First-principles data

- a-Ga-Zn-O (cation ratio Ga:Zn = 1:5), Zn atom (bonded to 4 O; 3.87 Å from the defect) at an O vacancy (charge 0; the missing O was bonded to 4 Zn; nearest metals Zn at 1.5 Å, Zn at 1.7 Å, Zn at 2.4 Å, Zn at 2.9 Å and Zn at 3.0 Å): HSE06 on r2SCAN geometries (remark: such values missed their lab check; a learned potential made the glass; includes a lasting rearrangement of the glass) quadrupole coupling C_Q of ⁶⁷Zn -27.8 MHz
- single Fe atom on bare low-quartz SiO2(0001) whose surface is closed by siloxane bridges: r2SCAN+rVV10 distance to the nearest O atom (at the easiest hop's saddle) 3.01 Å, height above the clean surface's outermost atom (at the easiest hop's saddle) 2.76 Å, Bader charge (at the easiest hop's saddle) 0.05 e, magnitude of its Hirshfeld spin moment (at the easiest hop's saddle) 3.96 μB
- monoclinic hafnium oxide (P2_1/c), vacancy–calcium defect pair (V_O–Ca_Hf), oxygen site having 3 hafnium neighbours, mean distance 2.08 Å, excess of spin-up over spin-down worth 1 μB at charge -1 and 0 μB at charge -2, charge -2 relaxed to a metastable form: DD-r2SCAN (remark: such values missed their lab check) relaxation energy (charge -1, from the geometry of charge -2) 0.97 eV, Huang Rhys factor (charge -1, from the geometry of charge -2) 27, effective phonon energy (charge -1, along the -1/-2 configuration coordinate) 29 meV, relaxation energy (charge -2, from the geometry of charge -1) 0.90 eV, Huang Rhys factor (charge -2, from the geometry of charge -1) 26, effective phonon energy (charge -2, along the -1/-2 configuration coordinate) 27 meV
- OOH* on Ir(111) bearing 2.5 pre-adsorbed N,N′-dimethylacetamidinate (Me-amd) ligands per nm², 1.61 nm² cell, Me-amd: N,N'-dimethylacetamidinate: RPBE//rev-vdW-DF2 (remark: the same calculation in rev-vdW-DF2 missed its lab check on clean surfaces; an adsorbed state may be short-lived) formation energy (against H2O(g) and H2(g)) 3.60 eV
- niobium arsenide (I4_1md), free-standing 2.95 nm thick (001) film, 20 atomic planes, different top and bottom terminations (top: Nb), ordered array of 8.3 N adatoms per nm² on the upper surface, at 300 K, current flow in the poorer-conducting in-plane ⟨100⟩ direction: PBEsol on rescaled r2SCAN geometries (remark: not checked against measurements) ballistic conductance per width (Fermi level shifted by -0.2 eV) 12.8 G₀/nm, ballistic conductance per width (Fermi level shifted by -0.1 eV) 10.9 G₀/nm, ballistic conductance per width (Fermi level shifted by +0.1 eV) 5.78 G₀/nm, ballistic conductance per width (Fermi level shifted by +0.2 eV) 5.27 G₀/nm
- uncovered (10-10) surface of hexagonal wurtzite-type ZnO, ordered monolayer of the phosphonic acid C11H26NO3P (R-PO(OH)2 → RPO3H* + H*, R = 11-aminoundecyl, H* on a surface anion), surface density 2.98 molecules per nm², 1 in each cell: BEEF-vdW on rev-vdW-DF2 geometries (remark: not checked against measurements) reaction energy per molecule (from the uncoated surface and the gas, negative if favourable) -3.71 eV
- polar orthorhombic (Pca21) Hf0.5Zr0.5O2 with Ce on 12.5% of the cation sites, (111) film at 0% biaxial strain, one quasi-random Hf14Zr14Ce4O64 cell, uniform polarization reversal with the polar and spacer layers swapping roles: DFT (r2SCAN) (remark: the same calculation in r2SCAN+rVV10 missed its lab check; real films switch at far lower fields) intrinsic coercive field from the path's steepest slope (forward) 10.5 MV/cm, intrinsic coercive field from the path's steepest slope (backward) 8.7 MV/cm
- zinc-blende gallium arsenide (F-43m), selenium–copper defect pair (Se_As–Cu_Ga), charge -1, atom: As with 1 Cu at 2.35 Å and 3 Ga at 2.42 to 2.43 Å, 2.4 Å from the defect: PBEsol ΔSCF on r2SCAN geometries (remark: such values missed their lab check; one k-point can split like atoms by about 0.3 eV) core-level As 3d binding-energy shift (relative to the perfect crystal) -0.62 eV